Simulation summary

oxygen vacancy (V_O) in amorphous indium gallium zinc oxide with In:Ga:Zn = 3:1:2, site-averaged | DFT-HSE06 (remark: a learned potential made the glass; not checked against measurements) | minimum activation energy for a single vacancy jump, charge state +2: 0.62 eV
hydrogen-occupied oxygen vacancy (one H) in a-In-Ga-Zn-O, metal atomic ratio In:Ga:Zn = 5:1:3, average of 4 sites, each surrounded by 2 In + 2 Zn | DFT-HSE06 (remark: a learned potential made the glass; not checked against measurements; in r2SCAN it would probably ionise first at some sites) | E_a,min of a single metal-to-metal H hop, q = +1: 1.38 eV | lowest E_b, metal-bound H → OH, single hop, charge +1: 1.48 eV
H at an interstitial site in amorphous In-Ga oxide (In:Ga = 3:1 at. ratio), site-averaged | DD-PBE0 (remark: a learned potential made the glass; not checked against measurements; in r2SCAN it would probably ionise first at some sites) | E_a,min of a single metal-to-metal H hop, q = -1: 0.76 eV
doubly H-occupied O vacancy in amorphous indium gallium zinc oxide (In:Ga:Zn = 1:2:1), site-averaged | HISS (remark: a learned potential made the glass; not checked against measurements) | lowest one-step barrier height ΔE‡ from a pair of M–H species to M–H plus hydroxyl (q = 0): 1.35 eV | E_a,min of a single metal-to-metal H hop, q = 0: 0.73 eV
V_O filled by two H in amorphous InGaZnO4, site-averaged | DFT-HSE06 (remark: a learned potential made the glass; not checked against measurements) | lowest one-step barrier height ΔE‡ from a pair of M–H species to M–H plus hydroxyl (q = 0): 1.34 eV | E_a,min of a single metal-to-metal H hop, q = 0: 0.77 eV
oxygen vacancy (V_O) in a-Ga2O3, site-averaged | HISS (remark: a learned potential made the glass; not checked against measurements; in r2SCAN it would probably ionise first at most sites; a larger cell would probably lower r2SCAN's barrier at most sites) | minimum activation energy for a single vacancy jump, charge state 0: 2.28 eV
interstitial H in amorphous Ga-Zn oxide (Ga:Zn = 5:1), mean over sites | DFT-r2SCAN (remark: a learned potential made the glass; not checked against measurements) | lowest single-hop oxygen-to-oxygen proton migration barrier, charge +1: 0.67 eV | E_a,min of a single metal-to-metal H hop, q = -1: 0.80 eV | lowest E_b, metal-bound H → OH, single hop, charge -1: 1.25 eV
H_i defect in amorphous In-Ga-Zn oxide, cation ratio In:Ga:Zn = 4:1:1, site-averaged | HISS (remark: a learned potential made the glass; not checked against measurements; in r2SCAN it would probably ionise first at some sites) | E_a,min of a single metal-to-metal H hop, q = -1: 0.98 eV
an O vacancy holding one H in amorphous In-Ga oxide (In:Ga = 1:5), mean over sites | DD-PBE0 (remark: a learned potential made the glass; not checked against measurements) | E_a,min of a single metal-to-metal H hop, q = +1: 1.50 eV | lowest E_b, metal-bound H → OH, single hop, charge +1: 1.42 eV
O-vacancy defect in an a-Ga-Zn-O film composition of Ga:Zn = 1:5 (atomic), site-averaged | DFT-r2SCAN (remark: a learned potential made the glass; not checked against measurements) | minimum activation energy for a single vacancy jump, charge state +2: 0.74 eV
O-vacancy defect in an a-Ga-Zn-O film composition of Ga:Zn = 1:1 (atomic), site-averaged | DD-PBE0 (remark: a learned potential made the glass; not checked against measurements; in r2SCAN it would probably ionise first at most sites; a larger cell would probably lower r2SCAN's barrier at some sites) | minimum activation energy for a single vacancy jump, charge state 0: 1.87 eV
oxygen vacancy (V_O) in amorphous indium gallium zinc oxide with In:Ga:Zn = 1:4:1, site-averaged | DD-PBE0 (remark: a learned potential made the glass; not checked against measurements; in r2SCAN it would probably ionise first at most sites; a larger cell would probably lower r2SCAN's barrier at most sites) | minimum activation energy for a single vacancy jump, charge state 0: 2.12 eV
H_i defect in amorphous In-Ga-Zn oxide, cation ratio In:Ga:Zn = 2:1:1, site-averaged | DFT-HSE06 (remark: a learned potential made the glass; not checked against measurements; only 8 of 32 sites gave a value; in r2SCAN it would probably ionise first at some sites; a larger cell would probably lower r2SCAN's barrier at most sites) | lowest E_b, metal-bound H → OH, single hop, charge -1: 1.15 eV
an O vacancy holding one H in amorphous In-Ga-Zn oxide (In:Ga:Zn = 3:2:1), mean over 3 sites with 3 In + 1 Ga around the site | DFT-HSE06 (remark: a learned potential made the glass; not checked against measurements; in r2SCAN it would probably ionise first at some sites) | lowest E_b, metal-bound H → OH, single hop, charge +1: 1.45 eV
O-vacancy defect in an a-In-Zn-O film composition of In:Zn = 1:3 (atomic), O coordination 1 In + 3 Zn, mean of 8 sites | DFT-HSE06 (remark: a learned potential made the glass; not checked against measurements) | minimum activation energy for a single vacancy jump, charge state +2: 0.50 eV
an O vacancy holding one H in amorphous In-Zn oxide (In:Zn = 1:5), mean over sites | DD-PBE0 (remark: a learned potential made the glass; not checked against measurements; in r2SCAN it would probably ionise first at some sites) | lowest E_b, metal-bound H → OH, single hop, charge +1: 1.35 eV
molecular H2 interstitial defect in amorphous InGaO (In/Ga = 1/2), averaged over sites neighbouring voids | HISS (remark: a learned potential made the glass; not checked against measurements) | smallest single-jump activation barrier for converting H2 into one metal-coordinated H and one OH (q = 0): 0.82 eV | lowest barrier for an elementary H2 migration step at charge 0: 1.03 eV
oxygen vacancy (V_O) in amorphous indium gallium zinc oxide with In:Ga:Zn = 2:1:2, site-averaged | DFT-r2SCAN (remark: a learned potential made the glass; not checked against measurements) | minimum activation energy for a single vacancy jump, charge state +2: 0.57 eV
an O vacancy holding two H in amorphous In-Ga-Zn oxide (In:Ga:Zn = 1:1:4), mean over sites | HSE06 (relaxed in HSE06) (remark: a learned potential made the glass; not checked against measurements; a larger cell would probably lower r2SCAN's barrier at some sites) | lowest single-step E_a (2 M–H → H2, q = 0): 1.64 eV
H at an interstitial site in amorphous In-Zn oxide (In:Zn = 1:1 at. ratio), site-averaged | HISS (remark: a learned potential made the glass; not checked against measurements) | lowest single-hop oxygen-to-oxygen proton migration barrier, charge +1: 0.77 eV
O vacancy with two H inside, in amorphous InZnO (cation ratio In:Zn = 5:1), site-averaged | DFT-HSE06 (remark: a learned potential made the glass; not checked against measurements) | E_a,min of a single metal-to-metal H hop, q = 0: 0.71 eV
interstitial H in amorphous In-Ga-Zn oxide (In:Ga:Zn = 1:3:6), mean over sites | HSE06 (relaxed in HSE06) (remark: a learned potential made the glass; not checked against measurements) | lowest single-hop oxygen-to-oxygen proton migration barrier, charge +1: 0.72 eV
doubly H-occupied O vacancy in amorphous indium gallium zinc oxide (In:Ga:Zn = 1:1:2), site-averaged | HSE06 (relaxed in HSE06) (remark: a learned potential made the glass; not checked against measurements; in r2SCAN it would probably ionise first at some sites) | E_a,min of a single metal-to-metal H hop, q = 0: 0.91 eV | lowest single-step E_a (2 M–H → H2, q = 0): 1.24 eV | lowest one-step barrier height ΔE‡ from a pair of M–H species to M–H plus hydroxyl (q = 0): 1.11 eV
V_OH defect (one H inside an O vacancy) in amorphous In2O3, site-averaged | DFT-r2SCAN (remark: a learned potential made the glass; not checked against measurements; in r2SCAN it would probably ionise first at most sites) | E_a,min of a single metal-to-metal H hop, q = +1: 1.74 eV
interstitial H2 molecule in 5:1:6 amorphous In-Ga-Zn oxide (ratio In:Ga:Zn), averaged over sites neighbouring voids | DFT-HSE06 (remark: a learned potential made the glass; not checked against measurements) | smallest single-jump activation barrier for converting H2 into one metal-coordinated H and one OH (q = 0): 0.43 eV | lowest barrier for an elementary H2 migration step at charge 0: 1.06 eV
H at an interstitial site in amorphous Ga-Zn oxide (Ga:Zn = 1:2 at. ratio), site-averaged | HISS (remark: a learned potential made the glass; not checked against measurements; in r2SCAN it would probably ionise first at some sites; a larger cell would probably lower r2SCAN's barrier at some sites) | lowest E_b, metal-bound H → OH, single hop, charge -1: 1.53 eV
an O vacancy in amorphous Ga-Zn oxide (Ga:Zn = 2:1), mean over sites | DFT-HSE06 (remark: a learned potential made the glass; not checked against measurements; in r2SCAN it would probably ionise first at most sites; a larger cell would probably lower r2SCAN's barrier at some sites) | minimum activation energy for a single vacancy jump, charge state 0: 1.84 eV